First-principles data

Formula, Space group, System, Method, Remark, Result
Zr8Ir5RhFe2, Cm, -, HISS, -, calculated energy gap 0.00 eV
Ir2Ta, Pnma, -, r2SCAN meta-GGA, -, density of states within about 0.4 eV of the Fermi energy 0.505 states/eV per atom; Voigt–Reuss–Hill shear modulus 156.9 GPa; Hill-averaged Young's modulus 404.6 GPa; Poisson's ratio (Hill) 0.289; longitudinal sound speed in the polycrystalline material 5.081 km/s; shear sound speed (polycrystalline) 2.769 km/s
BaCaNH, P63mc, -, r2SCAN meta-GGA, -, electron band mass 2.89 m0
MnIrPt6, I4/mmm, +1.2% biaxial strain in the (001) plane, PET-OMat-S (machine-learned potential), -, V/N 15.5 Å3/atom
CuAl4MnSe8, R3m, -, HSE06 hybrid DFT, -, formation energy -0.86 eV per atom
Na2NiSnO4, P2/m, spins parallel, HSE06 hybrid DFT, -, maximum local spin moment 1.705 μ_B
PbSnMgSe3, P21/m, -, SevenNet-0 (machine-learned potential), -, Voigt–Reuss–Hill shear modulus 10.66 GPa; Hill-averaged Young's modulus 27.82 GPa; Poisson's ratio (Hill) 0.304; longitudinal sound speed in the polycrystalline material 2.649 km/s; shear sound speed (polycrystalline) 1.405 km/s; Debye characteristic temperature from elastic data 150.3 K
Mn4SnSb3, P-6m2, uud state, r2SCAN meta-GGA, -, maximum local spin moment 3.914 μ_B
MnFeCo2Ni4, Pmm2, -4.5% biaxial strain in the (001) plane, DFT (PBEsol), -, magnetic moment 1.30 Bohr magnetons per atom
HgZn4S4Te, Imm2, -, PET-OMat-S (machine-learned potential), without LO-TO splitting, highest-frequency Γ mode without LO–TO splitting 297 1/cm
SrY4S5, R-3m, -, PET-OMat-S (machine-learned potential), -, elastic stiffness c44 63.90 GPa; Poisson's ratio (Hill) 0.293; longitudinal sound speed in the polycrystalline material 5.367 km/s; shear sound speed (polycrystalline) 2.905 km/s; Debye characteristic temperature from elastic data 343.4 K
Ni2Au3CuSn6, P-31c, pressure: 4 GPa, r2SCAN meta-GGA, -, density of states within about 0.4 eV of the Fermi energy 0.359 states/eV per atom
NbVO5, P4/nmm, -, r2SCAN meta-GGA, doubtful, electron band mass 0.98 m0
D019 Ti3Al, -, under biaxial strain of +2.4% in the (10-10) plane, EAM (force field), -, energy difference ΔE with respect to the unstrained lattice 12.50 meV per atom; average in-plane stress (tensile positive) 4.614 GPa
LaScP2, R-3m, -, r2SCAN meta-GGA, -, formation energy -1.70 eV per atom
MnFePtNi, Pmmm, -, PET-OMat-S (machine-learned potential), -, V/N 12.9 Å3/atom